{"formula": "IrZrSi", "sg": "P21/m", "xc": "GGA-PBEsol", "formation energy [eV per atom]": -1.14}
{"formula": "Pb2GaAu2", "sg": "Cmc21", "case": "-1.5% strain applied along the [100] axis", "xc": "HSE", "theoretical band gap [eV]": 0.00}
{"formula": "PtRh2In6", "sg": "P-3m1", "xc": "SOGGA11", "density of states within about 0.2 eV of the Fermi level [states/eV per atom]": 0.513}
{"formula": "SiSn", "sg": "I-4", "xc": "AM05", "mean electron effective mass [electron masses]": 0.13}
{"formula": "Cu2Ta2C", "sg": "R-3m", "xc": "r2SCAN+SOC", "density of states within about 0.2 eV of the Fermi level [states/eV per atom]": 0.223}
{"formula": "Rb2CuTlF6", "sg": "Fm-3m", "xc": "vdW-DF2", "density of states within about 0.2 eV of the Fermi level [states/eV per atom]": 0.372, "largest spin moment on one atom [μB]": 0.000}
{"formula": "C2H6Cd", "sg": "P21/c", "case": "shear strain of +2.25% between the [010] and [100] directions", "xc": "HSE06+D3", "theoretical smallest direct gap [eV]": 4.968, "energy relative to the unstrained cell [meV/atom]": 0.061, "shear stress [GPa]": 0.089}
{"formula": "Si3GeSn2", "sg": "P3m1", "xc": "MACE-MPA-0 (machine-learned potential)", "lowest optical phonon at the zone centre (negative if imaginary) [cm⁻¹]": 32.54}